DFT results

amorphous InGaZnO4, O atom (bonded to 1 In, 1 Ga and 2 Zn; 2.90 Å from the defect) at an O vacancy holding one H (charge -1; as H on metal; the missing O was bonded to 1 Ga and 2 Zn; nearest metals Ga at 1.7 Å, Zn at 1.9 Å, Zn at 2.1 Å, Ga at 3.2 Å and Ga at 3.6 Å) by DFT (r2SCAN) (remark: such values missed their lab check; a learned potential made the glass; it may ionize in a larger cell; metals trap two of the electrons, and in HSE06 such forms are almost never as stable as charge +1) → ¹⁷O quadrupole coupling constant (C_Q) -2.68 MHz, quadrupolar asymmetry parameter η_Q 0.81
non-crystalline In–Ga–Zn oxide with [In]:[Ga]:[Zn] = 3:1:1, O atom (bonded to 3 In and 1 Ga; 3.77 Å from the defect) at interstitial H (charge +1; as a hydroxyl; nearest metals Zn at 2.4 Å, In at 2.6 Å, Ga at 2.7 Å, In at 3.1 Å and In at 3.1 Å) by HSE06 on r2SCAN geometries (remark: such values missed their lab check; a learned potential made the glass) → ¹⁷O quadrupole coupling constant (C_Q) 2.82 MHz
non-crystalline In–Ga–Zn oxide with [In]:[Ga]:[Zn] = 2:2:1, O atom (bonded to 2 In and 1 Ga at 1.84 to 2.23 Å), defect-free, quenched sample 8 by DFT (r2SCAN) (remark: such values missed their lab check; a learned potential made the glass) → ¹⁷O quadrupole coupling constant (C_Q) 3.09 MHz, quadrupolar asymmetry parameter η_Q 0.73
amorphous In-Ga-Zn oxide (In:Ga:Zn = 1:3:2), O atom (bonded to 2 In and 1 Ga; 3.66 Å from the defect) at interstitial H (charge -1; as a hydroxyl; nearest metals Ga at 2.4 Å, Zn at 2.5 Å, In at 3.1 Å, Ga at 3.4 Å and Zn at 3.7 Å) by DFT (r2SCAN) (remark: such values missed their lab check; a learned potential made the glass; it may ionize in a larger cell; metals trap two of the electrons, and in HSE06 such forms are almost never as stable as charge +1) → ¹⁷O quadrupole coupling constant (C_Q) 4.21 MHz, quadrupolar asymmetry parameter η_Q 0.61
non-crystalline In–Ga–Zn oxide with [In]:[Ga]:[Zn] = 2:1:1, O atom (bonded to 2 In and 1 Ga; 2.94 Å from the defect) at an O vacancy holding one H (charge +1; as H on metal; the missing O was bonded to 3 In and 1 Zn; nearest metals Zn at 1.9 Å, In at 2.1 Å, In at 2.5 Å, In at 2.6 Å and Zn at 3.5 Å) by LAK on r2SCAN geometries (remark: such values missed their lab check; a learned potential made the glass) → ¹⁷O quadrupole coupling constant (C_Q) 4.32 MHz
non-crystalline In–Ga–Zn oxide with [In]:[Ga]:[Zn] = 4:2:3, O atom (bonded to 2 In and 1 Zn at 1.86 to 2.05 Å), defect-free, quenched sample 6 by DFT (r2SCAN) (remark: such values missed their lab check; a learned potential made the glass) → ¹⁷O quadrupole coupling constant (C_Q) 5.51 MHz, quadrupolar asymmetry parameter η_Q 0.33
non-crystalline In–Ga–Zn oxide with [In]:[Ga]:[Zn] = 2:1:2, O atom (bonded to 2 In, 1 Ga and 1 Zn; 3.16 Å from the defect) at an O vacancy (charge 0; the missing O was bonded to 1 In and 3 Zn; nearest metals Zn at 1.5 Å, Zn at 1.6 Å, In at 2.0 Å, Zn at 3.1 Å and Ga at 3.6 Å) by DFT (r2SCAN) (remark: such values missed their lab check; a learned potential made the glass) → ¹⁷O quadrupole coupling constant (C_Q) -1.89 MHz, quadrupolar asymmetry parameter η_Q 0.65
a-In-Zn-O (cation ratio In:Zn = 1:1), O atom (bonded to 2 In and 2 Zn; to 2 In and 3 Zn without the defect; 3.38 Å from the defect) at an O vacancy (charge +2; the missing O was bonded to 1 In and 3 Zn; nearest metals Zn at 2.0 Å, Zn at 2.2 Å, Zn at 2.5 Å, In at 2.6 Å and Zn at 3.4 Å) by DFT (r2SCAN) (remark: such values missed their lab check; a learned potential made the glass) → ¹⁷O quadrupole coupling constant (C_Q) -1.95 MHz, quadrupolar asymmetry parameter η_Q 0.80
non-crystalline In–Ga–Zn oxide with [In]:[Ga]:[Zn] = 3:1:2, O atom (bonded to 1 Ga and 2 Zn at 1.79 to 2.05 Å), defect-free, quenched sample 4 by DFT (r2SCAN) (remark: such values missed their lab check; a learned potential made the glass) → ¹⁷O quadrupole coupling constant (C_Q) -2.22 MHz, quadrupolar asymmetry parameter η_Q 0.85
a-Ga-Zn-O (cation ratio Ga:Zn = 1:2), O atom (bonded to 1 Ga and 3 Zn; to 1 Ga and 2 Zn without the defect; 3.02 Å from the defect) at an O vacancy (charge 0; the missing O was bonded to 4 Zn; nearest metals Zn at 1.5 Å, Zn at 1.5 Å, Zn at 1.8 Å, Ga at 2.9 Å and Zn at 3.0 Å) by LAK on r2SCAN geometries (remark: such values missed their lab check; a learned potential made the glass) → ¹⁷O quadrupole coupling constant (C_Q) 2.03 MHz
amorphous In-Ga-Zn oxide (In:Ga:Zn = 1:4:1), O atom (bonded to 3 Ga; 2.92 Å from the defect) at interstitial H (charge +1; as a hydroxyl; nearest metals Ga at 2.5 Å, Ga at 2.5 Å, Ga at 2.7 Å, Ga at 2.7 Å and Ga at 2.8 Å) by LAK on r2SCAN geometries (remark: such values missed their lab check; a learned potential made the glass) → ¹⁷O quadrupole coupling constant (C_Q) 5.48 MHz
non-crystalline In–Ga–Zn oxide with [In]:[Ga]:[Zn] = 1:1:2, O atom (bonded to 1 In, 1 Ga and 2 Zn at 1.98 to 2.17 Å), defect-free, quenched sample 2 by LAK on r2SCAN geometries (remark: such values missed their lab check; a learned potential made the glass) → ¹⁷O quadrupole coupling constant (C_Q) 2.53 MHz
amorphous In-Ga oxide (In:Ga = 1:2), O atom (bonded to 1 In and 2 Ga at 1.81 to 2.05 Å), defect-free, quenched sample 1 by HSE06 on r2SCAN geometries (remark: such values missed their lab check; a learned potential made the glass) → ¹⁷O quadrupole coupling constant (C_Q) 5.72 MHz
amorphous In-Ga oxide (In:Ga = 3:1), O atom (bonded to 3 In; to 4 In without the defect; 3.09 Å from the defect) at interstitial H (charge -1; as H on metal; nearest metals Ga at 1.5 Å, In at 2.3 Å, In at 2.5 Å, In at 3.3 Å and Ga at 3.4 Å) by HSE06 on r2SCAN geometries (remark: such values missed their lab check; a learned potential made the glass; usually not the lowest form at this charge; includes a lasting rearrangement of the glass) → ¹⁷O quadrupole coupling constant (C_Q) 3.68 MHz
amorphous In-Ga-Zn oxide (In:Ga:Zn = 1:2:1), O atom (bonded to 2 In and 2 Zn; 3.56 Å from the defect) at an O vacancy holding one H (charge -1; as H on metal; the missing O was bonded to 3 Ga; nearest metals In at 1.6 Å, Zn at 1.7 Å, In at 2.6 Å, Ga at 2.7 Å and Zn at 3.9 Å) by DFT (r2SCAN) (remark: such values missed their lab check; a learned potential made the glass; metals trap two of the electrons, and in HSE06 such forms are almost never as stable as charge +1) → ¹⁷O quadrupole coupling constant (C_Q) 3.59 MHz, quadrupolar asymmetry parameter η_Q 0.09
non-crystalline In–Ga–Zn oxide with [In]:[Ga]:[Zn] = 5:1:3, O atom (bonded to 2 In and 2 Zn; 3.12 Å from the defect) at an O vacancy holding one H (charge +1; as H on metal; the missing O was bonded to 1 Ga and 2 Zn; nearest metals Ga at 1.8 Å, Zn at 2.0 Å, Zn at 2.3 Å, Zn at 2.9 Å and Zn at 3.2 Å) by LAK on r2SCAN geometries (remark: such values missed their lab check; a learned potential made the glass) → ¹⁷O quadrupole coupling constant (C_Q) -2.57 MHz
non-crystalline In–Ga–Zn oxide with [In]:[Ga]:[Zn] = 5:1:6, O atom (bonded to 1 In and 3 Zn at 1.98 to 2.15 Å), defect-free, quenched sample 2 by LAK on r2SCAN geometries (remark: such values missed their lab check; a learned potential made the glass) → ¹⁷O quadrupole coupling constant (C_Q) 0.95 MHz
non-crystalline In–Ga–Zn oxide with [In]:[Ga]:[Zn] = 1:3:6, O atom (bonded to 1 In and 3 Zn; 3.54 Å from the defect) at an O vacancy (charge +2; the missing O was bonded to 1 Ga and 3 Zn; nearest metals Zn at 2.1 Å, Ga at 2.3 Å, Zn at 2.5 Å, Zn at 2.6 Å and Zn at 3.1 Å) by LAK on r2SCAN geometries (remark: such values missed their lab check; a learned potential made the glass; includes a lasting rearrangement of the glass; the sign means little, as η is near 1) → ¹⁷O quadrupole coupling constant (C_Q) 2.84 MHz
a-In-Zn-O (cation ratio In:Zn = 1:3), O atom (bonded to 1 In and 3 Zn; 2.71 Å from the defect) at interstitial H (charge -1; as H on metal; nearest metals Zn at 1.6 Å, Zn at 1.7 Å, In at 2.7 Å, Zn at 2.7 Å and In at 2.8 Å) by HSE06 on r2SCAN geometries (remark: such values missed their lab check; a learned potential made the glass; usually not the lowest form at this charge) → ¹⁷O quadrupole coupling constant (C_Q) 2.56 MHz
amorphous In2O3, O atom (bonded to 3 In; 2.91 Å from the defect) at an O vacancy (charge +2; the missing O was bonded to 4 In; nearest metals In at 2.2 Å, In at 2.4 Å, In at 2.4 Å, In at 2.7 Å and In at 4.0 Å) by DFT (r2SCAN) (remark: such values missed their lab check; a learned potential made the glass) → ¹⁷O quadrupole coupling constant (C_Q) 6.35 MHz, quadrupolar asymmetry parameter η_Q 0.70